First-principles data

Within r2SCAN on r2SCAN+rVV10 geometries, a surface Cu atom (bonded to 8 Cu, and to Si of the adsorbate; level with the adsorbate-free surface's top heavy atom) beside reacted SiH2Cl2 (split into ClH2Si (on Cu) and Cl (on Cu)) on pristine Cu(100) (adsorbed at a surface density of 0.99 × 10¹⁴ per cm²) (remark: other products may be lower) is found to have a Bader atomic charge q(Cu) in the electronic ground state of -0.15 e and a QTAIM charge of Cu in the presence of the core hole, including the hole's charge of 0.37 e.